## wurtzite GaN [P63mc], interstitial Rh, charge +2, spin 1/2, about Cs symmetry, nucleus: Ga with 4 N at 1.92 to 1.96 Å, 3.88 Å from the atom with the most spin
PBEsol on HSE06 geometries results
⁶⁹Ga nuclear quadrupole coupling eQV_zz/h: 11.6 MHz
atomic spin population (Voronoi partitioning): 0.011 electrons

## beta-Ga2O3 [C2/m], Li on Ga's site next to Zn on Ga's site, charge 0, spin 1/2, on the Ga site with 4 O at a mean 1.84 Å and the Ga site with 4 O at a mean 1.84 Å, about C1 symmetry, nucleus: Ga with 4 O at 1.83 to 1.86 Å, 3.2 Å from the atom with the most spin
DFT-HSE06 results
⁶⁹Ga nuclear quadrupole coupling eQV_zz/h: -15.3 MHz
η_EFG: 0.85
atomic spin population (Voronoi partitioning): -0.003 electrons
site-projected net spin of s character (PAW sphere): -0.002 electrons
spin-up minus spin-down p occupation in the atom's PAW sphere: -0.003 electrons
Nd↑ − Nd↓ in the atom's PAW sphere: 0.002 electrons